Relaxed structures from a DFT study of these cases:
- a Ga vacancy with added 2 H near the interface of Al2O3 on GaN(0001)
- a Ga vacancy near the interface of Al2O3 on GaN(0001)

They can include metastable forms and reference structures, such as a clean host or a free molecule. Learned potentials proposed many of the starting structures, and made any amorphous part.

A periodic cell (Al52Ga74H6N75O79, charge +4, net moment 1 μB), relaxed in r2SCAN:
286
Lattice="11.4785 0 0 -0.4415 11.47 0 -0.3313 -0.3754 23.6772" pbc="T T T"
N 7.872 5.503 0.036
N 0.814 10.101 0.027
N 8.757 2.46 0.096
N 2.539 4.021 0.079
N 10.966 4.8 0.139
N 6.557 0.178 0.236
N 0.352 1.717 0.161
N 4.763 6.275 0.174
N 6.979 8.56 0.156
N 3.933 9.367 0.201
N 9.165 10.907 0.243
N 1.699 7.073 0.254
N 10.055 7.843 0.278
Ga 5.186 1.495 0.663
Ga 2.172 2.209 0.683
Ga 7.371 3.743 0.661
Ga 4.327 4.482 0.747
Ga 2.579 10.646 0.702
Ga 10.969 11.37 0.735
Ga 8.317 0.739 0.842
Ga 10.484 3.022 0.764
Ga 1.236 5.258 0.804
Ga 9.582 6.019 0.799
Ga 6.568 6.761 0.775
Ga 3.493 7.582 0.824
Ga 0.35 8.365 0.807
Ga 5.692 9.838 0.837
Ga 8.701 9.104 0.868
N 11.385 -0.041 2.683
N 5.21 1.469 2.659
N 2.122 2.23 2.659
N 10.505 2.997 2.722
N 7.404 3.744 2.667
N 4.316 4.517 2.714
N 1.227 5.289 2.749
N 6.53 6.813 2.742
N 2.583 10.67 2.661
N 8.304 0.705 2.78
N 9.611 6.036 2.755
N 3.431 7.592 2.771
N 0.355 8.367 2.759
N 8.73 9.118 2.806
N 5.656 9.877 2.783
Ga 0.814 10.186 3.214
Ga 3.455 0.98 3.307
Ga 0.363 1.732 3.33
Ga 5.649 3.243 3.321
Ga 2.557 4.005 3.339
Ga 7.833 5.516 3.344
Ga 6.524 0.207 3.367
Ga 8.732 2.5 3.36
Ga 10.939 4.772 3.377
Ga 4.76 6.303 3.358
Ga 1.663 7.072 3.374
Ga 10.058 7.825 3.363
Ga 6.964 8.592 3.409
Ga 3.87 9.388 3.358
Ga 9.199 10.904 3.382
N 0.869 10.304 5.158
N 6.536 0.202 5.339
N 3.454 1.008 5.287
N 0.365 1.711 5.311
N 8.741 2.475 5.334
N 5.636 3.255 5.293
N 2.55 4.005 5.31
N 7.791 5.517 5.308
N 4.726 6.34 5.326
N 1.638 7.042 5.339
N 9.983 7.777 5.324
H 0.897 9.305 5.307
N 3.83 9.403 5.347
N 10.928 4.761 5.351
N 6.955 8.621 5.372
N 9.23 10.886 5.368
Ga -0.046 -0.066 5.95
Ga 5.21 1.486 5.934
Ga 7.392 3.736 5.94
Ga 4.316 4.538 5.914
Ga 6.503 6.825 5.949
Ga 2.568 10.74 5.923
Ga 8.317 0.683 5.966
Ga 2.117 2.24 5.957
Ga 10.508 2.965 5.961
Ga 1.23 5.222 5.986
Ga 9.525 5.973 5.959
Ga 3.393 7.608 5.963
Ga 8.735 9.109 5.99
Ga 5.612 9.896 5.962
Ga 0.152 7.842 6.208
N 0.246 -0.124 7.936
N 8.38 0.631 7.947
N 5.17 1.457 7.902
N 2.111 2.27 7.941
N 10.519 2.941 7.944
N 7.392 3.728 7.901
N 4.308 4.562 7.87
N 9.539 6 7.921
N 6.51 6.856 7.909
N 3.357 7.632 7.927
N 5.515 9.919 7.933
N 2.241 10.767 7.905
N 1.202 5.269 7.973
N 0.24 8.185 7.983
N 8.75 9.118 7.959
Ga 6.53 0.214 8.536
Ga 8.729 2.455 8.524
Ga 5.609 3.264 8.487
Ga 2.572 4.041 8.534
Ga 7.787 5.528 8.543
Ga 4.729 6.36 8.477
Ga 6.929 8.668 8.508
Ga 3.7 9.426 8.544
Ga 3.41 1.024 8.587
Ga 0.391 1.737 8.628
Ga 10.88 4.768 8.552
Ga 1.617 7.094 8.602
Ga 10.007 7.771 8.617
N 0.947 10.702 8.581
Ga 9.341 10.846 8.603
N 5.58 3.288 10.42
N 4.725 6.382 10.412
N 6.466 0.278 10.494
N 8.703 2.479 10.472
N 2.577 4.035 10.505
N 10.834 4.789 10.545
N 7.751 5.55 10.514
N 6.967 8.727 10.455
N 3.752 9.444 10.511
N 3.352 0.984 10.563
N 0.33 1.707 10.641
N 1.647 7.083 10.611
N 9.984 7.755 10.59
N 9.284 10.91 10.582
Ga 7.338 3.74 11.035
Ga 1.188 5.238 11.002
Ga 6.469 6.908 11.027
Ga 8.245 0.709 11.144
Ga 10.416 3.002 11.125
Ga 4.351 4.609 11.062
Ga 3.443 7.626 11.116
Ga 8.747 9.146 11.143
Ga 5.606 9.961 11.051
Ga 5.15 1.566 11.16
Ga 2.101 2.309 11.218
Ga 9.449 5.993 11.288
Ga 2.63 10.745 11.295
Ga 0.196 8.027 11.356
Ga 11.23 0.114 11.541
O 0.713 10.025 11.533
H 0.861 9.843 12.479
H 8.354 0.577 12.675
O 1.002 5.111 12.828
O 6.544 7.414 12.789
O 7.246 3.375 12.855
O 4.698 4.758 12.921
O 3.853 7.561 12.909
O 5.339 10.037 12.886
O 4.814 1.863 12.952
O 1.77 2.557 13.036
O 9.125 8.964 12.989
O 10.314 2.998 13.066
O 8.987 6.141 13.161
O 0.201 7.902 13.3
O 2.548 10.937 13.251
O -0.051 0.101 13.541
Al 8.081 7.656 13.627
Al 5.546 3.293 13.747
Al 0.379 3.695 13.778
Al 5.297 8.373 13.83
Al 8.629 2.901 13.875
Al 4.008 6.085 13.904
Al 0.814 6.378 14.036
Al 4.241 10.896 13.986
Al 10.441 8.962 14.363
Al 1.14 11.214 14.373
Al 2.713 2.542 14.535
O 8.555 1.288 14.709
O -0.375 5.224 14.81
O 2.43 6.18 14.751
O 6.977 8.551 14.842
Al 10.113 0.434 14.936
O 4.088 3.557 15.027
Al 9.27 5.704 14.961
O 5.083 6.846 15.039
O 4.318 9.45 15.014
O 5.199 0.622 15.168
O 6.619 2.937 15.204
O 8.949 3.969 15.182
O 9.644 7.564 15.197
O 0.584 9.758 15.236
O 1.274 3.315 15.331
O 9.388 10.208 15.253
O 2.201 1.012 15.429
Al 6.915 1.154 15.575
O 7.509 5.877 15.685
Al 7.904 9.586 15.969
Al 6.487 7.259 16.149
O 10.809 1.363 16.277
Al 7.457 4.136 16.327
O 6.991 10.982 16.391
Al 2.43 6.506 16.503
Al -0.161 5.023 16.616
Al 0.979 2.04 16.658
Al 4.082 9.164 16.709
Al 4.644 0.9 16.847
Al 4.345 3.97 16.759
O 0.735 6.478 16.788
O 2.555 8.258 16.75
Al 0.964 9.136 16.917
O 9.714 5.759 17.013
O 7.94 8.23 17.104
Al 9.594 7.552 17.171
O 6.271 1.473 17.297
O 5.306 8.011 17.345
O 3.8 2.375 17.36
O 5.941 4.469 17.39
O 3.234 5.225 17.394
O 10.768 8.887 17.414
O -0.015 3.475 17.467
O 4.014 10.751 17.531
Al 9.859 2.336 17.689
O 8.6 3.616 17.705
Al 7.279 0.27 18.005
O 8.834 0.949 18.242
O 1.566 1.435 18.246
O 1.586 9.86 18.457
Al 9.084 5.109 18.681
O 9.754 7.286 19.026
Al 3.31 2.34 19.12
Al 5.088 7.657 19.077
Al 10.298 9.267 19.143
Al 5.903 4.626 19.236
O 6 10.806 19.241
Al 1.573 -0.043 19.252
O 2.126 3.72 19.335
O 8.706 10.092 19.335
O -0.584 10.986 19.292
O 10.585 2.149 19.364
Al 0.316 3.435 19.419
O 10.753 4.945 19.403
Al 2.93 5.341 19.387
O 4.656 5.994 19.405
O 1.688 6.662 19.401
O 3.776 8.815 19.405
Al 4.179 10.64 19.446
Al 9.909 0.477 19.593
O 3.476 0.58 19.619
O 4.824 3.267 19.692
O 7.579 5.128 19.665
Al 1.975 8.453 19.665
Al -0.178 6.663 19.816
O 6.523 8.063 19.926
Al 7.155 9.644 19.868
O 0.169 8.509 20.098
O 1.625 -0.295 21.134
O 9.295 0.635 21.306
O 6.758 2.102 21.306
O 0.525 3.59 21.313
O 3.045 5.151 21.303
O 4.037 10.608 21.351
O 3.373 2.295 21.483
O 5.828 4.788 21.502
O 10.799 6.304 21.545
O 2.085 8.644 21.48
Al 5.268 2.948 21.563
O 8.993 3.856 21.57
O 7.257 9.739 21.629
Al 3.199 0.454 21.68
Al 7.629 5.124 21.655
O 8.037 6.906 21.71
O 4.853 7.635 21.733
O 10.041 9.264 21.714
Al 0.502 9.578 21.761
Al 8.366 2.135 21.884
Al 2.23 3.659 21.876
Al 10.623 4.519 21.947
Al 6.651 8.055 21.898
Al 4.489 5.897 21.991
Al 3.701 8.991 22.036
Al 9.642 7.525 22.124
Al 8.776 10.49 22.098
H 0.006 1.351 22.816
H 6.262 -0.24 22.892
H 1.377 6.719 22.91
N 3.119 0.536 23.633
N 5.27 2.876 23.626

A periodic cell (Al52Ga74H6N75O79, charge +4, net moment 1 μB), relaxed in r2SCAN:
286
Lattice="11.4785 0 0 -0.4415 11.47 0 -0.3313 -0.3754 23.6772" pbc="T T T"
N 7.875 5.502 0.036
N 0.816 10.1 0.028
N 8.76 2.459 0.096
N 2.545 4.021 0.075
N 10.969 4.798 0.135
N 6.561 0.175 0.234
N 0.355 1.716 0.156
N 4.766 6.271 0.178
N 6.982 8.557 0.158
N 3.935 9.363 0.199
N 9.167 10.904 0.246
N 1.704 7.07 0.253
N 10.058 7.841 0.28
Ga 5.191 1.493 0.657
Ga 2.175 2.209 0.676
Ga 7.374 3.743 0.659
Ga 4.33 4.478 0.746
Ga 2.583 10.645 0.698
Ga 10.972 11.37 0.731
Ga 8.321 0.738 0.84
Ga 10.488 3.022 0.761
Ga 1.239 5.255 0.799
Ga 9.586 6.015 0.797
Ga 6.573 6.758 0.776
Ga 3.497 7.58 0.823
Ga 0.354 8.362 0.804
Ga 5.695 9.835 0.833
Ga 8.704 9.101 0.868
N 11.392 -0.04 2.679
N 5.22 1.471 2.654
N 2.128 2.233 2.652
N 10.511 2.997 2.719
N 7.411 3.744 2.667
N 4.323 4.515 2.714
N 1.234 5.287 2.746
N 6.538 6.812 2.744
N 2.591 10.67 2.658
N 8.31 0.705 2.78
N 9.618 6.035 2.754
N 3.439 7.59 2.771
N 0.362 8.365 2.755
N 8.738 9.116 2.806
N 5.664 9.876 2.782
Ga 0.82 10.185 3.205
Ga 3.463 0.986 3.295
Ga 0.371 1.734 3.325
Ga 5.657 3.243 3.32
Ga 2.563 4.004 3.338
Ga 7.842 5.515 3.345
Ga 6.531 0.209 3.361
Ga 8.739 2.502 3.357
Ga 10.946 4.772 3.376
Ga 4.768 6.3 3.355
Ga 1.669 7.07 3.369
Ga 10.066 7.823 3.361
Ga 6.974 8.59 3.406
Ga 3.878 9.387 3.351
Ga 9.207 10.904 3.377
N 0.876 10.309 5.145
N 6.545 0.205 5.339
N 3.466 1.021 5.271
N 0.376 1.717 5.306
N 8.751 2.479 5.332
N 5.647 3.258 5.294
N 2.56 4.007 5.31
N 7.804 5.518 5.311
N 4.739 6.337 5.325
N 1.648 7.038 5.332
N 9.998 7.777 5.322
H 0.902 9.312 5.309
N 3.842 9.402 5.346
N 10.937 4.764 5.351
N 6.972 8.619 5.373
N 9.24 10.886 5.361
Ga -0.036 -0.059 5.941
Ga 5.216 1.49 5.931
Ga 7.403 3.738 5.943
Ga 4.325 4.537 5.917
Ga 6.515 6.822 5.948
Ga 5.629 9.895 5.941
Ga 2.578 10.754 5.889
Ga 8.332 0.686 5.956
Ga 2.126 2.243 5.959
Ga 10.519 2.968 5.961
Ga 1.239 5.221 5.986
Ga 9.537 5.977 5.967
Ga 3.401 7.598 5.953
Ga 8.755 9.11 5.988
Ga 0.167 7.84 6.205
N 0.264 -0.12 7.92
N 8.397 0.636 7.935
N 5.176 1.458 7.904
N 2.122 2.273 7.943
N 10.53 2.94 7.942
N 7.402 3.733 7.906
N 4.318 4.563 7.876
N 9.556 6.01 7.93
N 6.524 6.856 7.913
N 3.369 7.626 7.919
N 5.545 9.917 7.93
N 2.265 10.788 7.856
N 1.209 5.267 7.972
N 0.267 8.19 7.975
N 8.776 9.117 7.959
Ga 3.733 9.444 8.442
Ga 6.55 0.221 8.5
Ga 8.742 2.461 8.521
Ga 5.619 3.264 8.493
Ga 2.577 4.044 8.541
Ga 4.741 6.361 8.478
Ga 6.96 8.661 8.489
N 0.973 10.696 8.54
Ga 3.412 1.023 8.603
Ga 0.402 1.736 8.637
Ga 10.887 4.765 8.56
Ga 7.806 5.531 8.553
Ga 1.62 7.081 8.614
Ga 10.047 7.778 8.641
Ga 9.359 10.85 8.601
H 2.34 9.163 10.041
N 5.585 3.277 10.432
N 4.74 6.382 10.419
N 7.015 8.706 10.445
N 3.286 9.379 10.399
N 6.488 0.294 10.451
N 8.71 2.492 10.47
N 2.569 4.057 10.51
N 10.828 4.78 10.546
N 7.771 5.558 10.525
N 3.348 0.986 10.583
N 0.332 1.7 10.643
N 1.61 7.088 10.633
N 10.055 7.77 10.611
N 9.28 10.926 10.573
Ga 7.346 3.748 11.05
Ga 1.16 5.259 11.014
Ga 6.483 6.894 11.048
Ga 8.296 0.738 11.135
Ga 5.146 1.541 11.145
Ga 10.431 2.992 11.13
Ga 4.35 4.598 11.064
Ga 3.415 7.558 11.139
Ga 8.829 9.141 11.139
Ga 5.929 10.049 11.145
Ga 2.09 2.328 11.218
Ga 9.485 6.019 11.3
Ga 0.257 8.211 11.445
Ga 2.432 10.801 11.404
Ga 11.298 0.037 11.526
O 0.653 10.105 11.504
H 8.25 0.522 12.662
O 1.001 5.097 12.835
O 6.546 7.453 12.79
O 5.253 10.02 12.804
O 7.245 3.364 12.861
O 4.698 4.703 12.932
O 3.859 7.534 12.908
O 4.956 1.693 12.972
O 1.783 2.56 13.047
O 9.125 8.981 12.992
O 10.304 3.004 13.065
O 8.971 6.146 13.161
O 0.181 7.868 13.345
O 2.561 11.014 13.292
O -0.088 0.142 13.574
Al 8.091 7.673 13.645
Al 5.55 3.22 13.756
Al 0.364 3.692 13.779
Al 5.272 8.377 13.834
Al 8.629 2.9 13.883
Al 4.02 6.054 13.904
Al 4.257 11.014 13.943
Al 0.815 6.363 14.046
Al 1.098 11.178 14.335
Al 10.461 8.963 14.364
Al 2.649 2.518 14.586
O 8.546 1.282 14.7
O 2.445 6.147 14.744
O -0.388 5.217 14.804
O 6.965 8.574 14.845
Al 10.112 0.434 14.942
O 4.075 3.484 15.024
Al 9.265 5.706 14.96
O 5.078 6.855 15.034
O 4.34 9.513 14.97
O 5.216 0.633 15.219
O 6.618 2.935 15.223
O 8.939 3.973 15.186
O 9.61 7.572 15.19
O 0.569 9.74 15.241
O 9.387 10.205 15.264
O 2.122 0.989 15.441
O 1.23 3.315 15.351
Al 6.928 1.161 15.611
O 7.502 5.883 15.694
Al 7.905 9.593 15.98
Al 6.486 7.271 16.149
O 10.764 1.366 16.312
Al 7.455 4.143 16.334
O 7.003 10.992 16.419
Al 2.445 6.504 16.489
Al -0.152 5.01 16.604
Al 0.943 2.011 16.674
O 2.568 8.262 16.718
Al 4.088 9.184 16.662
Al 4.341 3.946 16.754
O 0.746 6.473 16.756
Al 4.658 0.898 16.886
Al 0.965 9.122 16.906
O 9.726 5.758 17.002
O 7.931 8.231 17.111
Al 9.584 7.547 17.163
O 6.279 1.481 17.337
O 5.297 8.027 17.331
O 3.793 2.363 17.377
O 5.931 4.463 17.386
O 3.235 5.214 17.381
O 10.769 8.865 17.42
O -0.021 3.475 17.486
O 4.017 10.74 17.54
Al 9.843 2.345 17.714
O 8.595 3.633 17.715
Al 7.279 0.27 18.036
O 8.823 0.961 18.282
O 1.554 1.434 18.265
O 1.582 9.845 18.454
Al 9.089 5.139 18.686
O 9.738 7.253 19.022
Al 3.308 2.337 19.139
Al 5.082 7.658 19.063
Al 10.299 9.266 19.137
Al 5.902 4.625 19.228
Al 1.574 -0.053 19.251
O 2.129 3.721 19.342
O 8.707 10.082 19.335
O 5.997 10.792 19.256
O -0.585 10.98 19.293
O 10.585 2.148 19.384
Al 0.318 3.431 19.42
O 10.752 4.939 19.419
Al 2.93 5.34 19.381
O 4.654 5.993 19.394
O 1.683 6.657 19.39
O 3.769 8.803 19.424
Al 4.177 10.625 19.451
Al 9.916 0.477 19.605
O 3.477 0.569 19.618
O 4.828 3.266 19.697
O 7.575 5.132 19.667
Al 1.969 8.445 19.665
Al -0.182 6.655 19.817
O 6.515 8.052 19.923
Al 7.158 9.628 19.867
O 0.159 8.497 20.094
O 1.624 -0.304 21.133
O 9.299 0.628 21.315
O 6.76 2.094 21.309
O 0.528 3.585 21.317
O 3.046 5.154 21.302
O 4.034 10.601 21.356
O 3.369 2.29 21.471
O 5.828 4.787 21.506
O 10.802 6.304 21.549
O 2.075 8.634 21.482
Al 5.273 2.948 21.56
O 8.992 3.853 21.572
Al 7.629 5.122 21.649
O 7.261 9.727 21.628
Al 3.199 0.447 21.677
O 8.039 6.904 21.711
O 4.854 7.629 21.741
O 10.044 9.261 21.719
Al 0.499 9.573 21.762
Al 8.369 2.132 21.884
Al 2.232 3.66 21.871
Al 10.624 4.516 21.94
Al 6.649 8.048 21.898
Al 4.49 5.893 21.995
Al 3.697 8.981 22.031
Al 9.643 7.522 22.126
Al 8.775 10.483 22.101
H 0.007 1.351 22.812
H 6.267 -0.244 22.89
H 1.382 6.718 22.909
N 3.122 0.535 23.63
N 5.273 2.874 23.623

A periodic cell (Al52Ga74H6N75O79, charge +4, net moment 1 μB), relaxed in r2SCAN:
286
Lattice="11.4785 0 0 -0.4415 11.47 0 -0.3313 -0.3754 23.6772" pbc="T T T"
N 7.879 5.491 0.039
N 0.816 10.085 0.036
N 8.763 2.449 0.1
N 2.546 4.007 0.086
N 10.975 4.786 0.142
N 6.563 0.165 0.243
N 0.357 1.693 0.181
N 4.771 6.26 0.185
N 6.982 8.549 0.164
N 3.929 9.358 0.219
N 1.71 7.059 0.254
N 10.06 7.831 0.278
N 9.178 10.896 0.259
Ga 5.187 1.478 0.67
Ga 2.175 2.196 0.693
Ga 7.378 3.732 0.664
Ga 2.565 10.626 0.741
Ga 8.326 0.728 0.847
Ga 10.493 3.008 0.769
Ga 4.332 4.466 0.754
Ga 1.244 5.248 0.809
Ga 9.592 6.007 0.801
Ga 6.579 6.748 0.78
Ga 3.5 7.568 0.835
Ga 0.358 8.348 0.816
Ga 5.694 9.826 0.843
Ga 10.984 11.342 0.775
Ga 8.708 9.091 0.873
N 5.209 1.451 2.666
N 2.128 2.22 2.666
N 10.518 2.983 2.725
N 7.414 3.734 2.673
N 4.327 4.501 2.725
N 2.556 10.638 2.711
N 10.968 11.391 2.723
N 8.31 0.698 2.785
N 1.243 5.278 2.752
N 9.625 6.023 2.753
N 6.549 6.8 2.751
N 3.454 7.576 2.781
N 0.364 8.324 2.75
N 8.739 9.11 2.805
N 5.662 9.867 2.791
Ga 3.447 0.96 3.313
Ga 0.373 1.711 3.337
Ga 5.662 3.223 3.319
Ga 2.56 3.993 3.348
Ga 7.86 5.503 3.35
Ga 0.796 10.106 3.344
Ga 6.533 0.2 3.365
Ga 8.746 2.493 3.361
Ga 10.956 4.763 3.379
Ga 4.782 6.286 3.351
Ga 1.681 7.058 3.393
Ga 10.068 7.813 3.376
Ga 6.98 8.585 3.404
Ga 3.877 9.377 3.365
Ga 9.207 10.896 3.389
N 6.544 0.202 5.343
N 3.431 0.977 5.288
N 0.372 1.714 5.314
N 8.757 2.482 5.335
N 5.657 3.235 5.297
N 2.549 4.018 5.321
N 10.956 4.769 5.348
N 7.86 5.525 5.317
N 4.778 6.315 5.342
N 10.054 7.822 5.324
N 0.772 10.087 5.279
N 1.684 7.069 5.356
N 6.975 8.623 5.375
N 3.848 9.396 5.37
N 9.229 10.901 5.368
Ga -0.018 -0.08 5.929
Ga 5.193 1.46 5.921
Ga 7.421 3.748 5.932
Ga 4.325 4.507 5.879
Ga 6.563 6.818 5.914
Ga 3.443 7.583 5.904
Ga 5.631 9.897 5.939
Ga 2.47 10.685 5.864
Ga 8.332 0.692 5.956
Ga 2.116 2.246 5.956
Ga 10.527 2.98 5.955
Ga 1.23 5.296 5.981
Ga 9.624 6.048 5.953
Ga 0.329 8.333 6.014
Ga 8.772 9.113 5.969
N 0.24 -0.094 7.935
N 8.39 0.647 7.941
N 5.169 1.434 7.901
N 2.107 2.305 7.946
N 10.529 2.958 7.941
N 7.409 3.74 7.904
N 4.321 4.491 7.85
N 9.596 6.031 7.919
N 6.586 6.855 7.892
N 3.282 7.746 7.945
N 0.255 8.283 7.896
N 5.532 9.922 7.936
N 2.227 10.849 7.854
N 1.214 5.299 7.974
N 8.756 9.136 7.95
Ga 3.686 9.619 8.422
Ga 6.558 0.221 8.507
Ga 8.752 2.465 8.519
Ga 5.648 3.204 8.486
Ga 2.557 4.064 8.542
Ga 7.885 5.523 8.544
Ga 4.992 6.099 8.487
Ga 6.959 8.68 8.491
Ga 3.391 1.061 8.6
Ga 0.391 1.749 8.635
Ga 10.9 4.775 8.552
Ga 1.497 7.128 8.578
Ga 10.073 7.818 8.575
N 0.942 10.72 8.561
Ga 9.36 10.861 8.592
H 3.823 7.518 8.782
H 2.333 9.162 10.031
N 5.59 3.288 10.421
N 4.743 6.389 10.376
N 7.011 8.715 10.446
N 3.277 9.394 10.384
N 6.479 0.303 10.463
N 8.711 2.501 10.471
N 2.568 4.072 10.509
N 10.83 4.788 10.543
N 7.777 5.566 10.514
N 3.343 1 10.582
N 0.329 1.712 10.645
N 1.6 7.105 10.614
N 10.062 7.782 10.58
N 9.274 10.936 10.572
Ga 7.352 3.757 11.049
Ga 1.157 5.276 11.01
Ga 6.499 6.907 11.045
Ga 8.296 0.747 11.136
Ga 10.432 3.004 11.132
Ga 4.342 4.59 11.071
Ga 3.398 7.568 11.14
Ga 8.837 9.146 11.124
Ga 5.137 1.557 11.156
Ga 2.084 2.339 11.218
Ga 5.933 10.059 11.159
Ga 9.496 6.037 11.288
Ga 0.247 8.226 11.438
Ga 2.422 10.814 11.399
Ga 11.293 0.049 11.522
O 0.648 10.117 11.508
H 8.241 0.536 12.663
O 1.01 5.107 12.833
O 6.554 7.442 12.788
O 5.251 10.004 12.817
O 7.252 3.383 12.862
O 4.707 4.731 12.917
O 3.868 7.517 12.893
O 4.909 1.777 12.963
O 1.785 2.571 13.044
O 9.127 8.979 12.981
O 10.309 3.011 13.065
O 8.981 6.145 13.153
O 0.182 7.876 13.341
O 2.563 10.998 13.291
O -0.087 0.146 13.574
Al 8.102 7.67 13.643
Al 5.557 3.254 13.756
Al 0.373 3.696 13.78
Al 5.285 8.353 13.839
Al 8.635 2.902 13.88
Al 4.008 6.048 13.916
Al 0.81 6.37 14.044
Al 4.237 10.947 13.974
Al 1.097 11.182 14.334
Al 10.462 8.966 14.36
Al 2.67 2.524 14.574
O 8.548 1.283 14.696
O -0.383 5.218 14.806
O 2.436 6.164 14.753
O 6.966 8.565 14.841
Al 10.113 0.433 14.941
O 4.077 3.529 15.018
Al 9.267 5.702 14.959
O 5.084 6.843 15.028
O 4.334 9.469 14.986
O 5.214 0.618 15.194
O 6.617 2.934 15.22
O 8.944 3.968 15.187
O 9.609 7.572 15.183
O 0.569 9.745 15.244
O 1.244 3.313 15.347
O 9.384 10.203 15.257
O 2.141 0.992 15.429
Al 6.927 1.155 15.597
O 7.501 5.875 15.684
Al 7.906 9.586 15.977
Al 6.489 7.261 16.151
O 10.772 1.36 16.308
Al 7.459 4.138 16.338
O 7.003 10.986 16.41
Al 2.43 6.498 16.506
Al -0.159 5.005 16.61
Al 0.951 2.011 16.668
O 2.556 8.256 16.731
Al 4.082 9.165 16.686
Al 4.346 3.954 16.757
O 0.736 6.464 16.779
Al 4.656 0.889 16.869
Al 0.96 9.129 16.914
O 9.718 5.755 16.994
O 7.93 8.222 17.105
Al 9.585 7.542 17.166
O 6.276 1.47 17.32
O 5.297 8.007 17.336
O 3.798 2.361 17.358
O 5.937 4.461 17.392
O 3.238 5.214 17.387
O 10.764 8.866 17.422
O -0.019 3.466 17.481
O 4.018 10.736 17.534
Al 9.848 2.341 17.714
O 8.6 3.63 17.717
Al 7.279 0.265 18.028
O 8.822 0.958 18.279
O 1.563 1.426 18.256
O 1.581 9.845 18.459
Al 9.09 5.14 18.69
O 9.736 7.239 19.02
Al 3.306 2.327 19.121
Al 5.083 7.651 19.073
Al 10.299 9.264 19.144
Al 5.903 4.616 19.24
Al 1.575 -0.054 19.258
O 2.131 3.711 19.338
O 8.704 10.077 19.33
O 5.996 10.794 19.255
O -0.584 10.977 19.298
O 10.589 2.141 19.382
Al 0.32 3.427 19.424
O 10.758 4.934 19.407
Al 2.933 5.33 19.393
O 4.656 5.986 19.404
O 1.69 6.649 19.399
O 3.769 8.801 19.412
Al 4.176 10.623 19.455
Al 9.914 0.473 19.607
O 3.476 0.566 19.618
O 4.823 3.256 19.696
O 7.577 5.125 19.672
Al 1.97 8.44 19.669
Al -0.179 6.647 19.817
O 6.513 8.058 19.931
Al 7.157 9.634 19.878
O 0.159 8.487 20.092
O 1.624 -0.307 21.14
O 9.3 0.621 21.318
O 6.762 2.09 21.311
O 0.532 3.582 21.317
O 3.049 5.139 21.309
O 4.031 10.593 21.361
O 3.376 2.277 21.493
O 5.828 4.776 21.507
O 10.799 6.292 21.547
O 2.076 8.631 21.484
Al 5.27 2.935 21.567
O 8.996 3.846 21.575
O 7.268 9.726 21.638
Al 3.197 0.437 21.698
Al 7.631 5.115 21.656
O 8.037 6.898 21.713
O 4.849 7.625 21.747
O 10.047 9.255 21.718
Al 0.501 9.568 21.775
Al 8.371 2.125 21.889
Al 2.235 3.646 21.884
Al 6.649 8.045 21.906
Al 10.627 4.507 21.951
Al 4.492 5.885 22.002
Al 9.644 7.513 22.128
Al 3.692 8.978 22.051
Al 8.785 10.479 22.115
H 0.007 1.309 22.837
H 6.268 -0.253 22.899
H 1.393 6.706 22.911
N 5.275 2.86 23.633
N 3.118 0.513 23.653
